DFT results

amorphous In-Ga mixed oxide with a molar In-to-Ga ratio of 1:2, 108 O atoms, defect-free, quenched sample 2
functional: LAK on r²SCAN geometries
remark: such values missed their lab check; a learned potential made the glass
mean size of the quadrupole coupling C_Q of ¹⁷O (over all): 4.21 MHz
mean size of the quadrupole coupling C_Q of ¹⁷O (over the 82 bonded to 3 metals): 4.78 MHz
mean size of the quadrupole coupling C_Q of ¹⁷O (over the 24 bonded to 4 metals): 2.21 MHz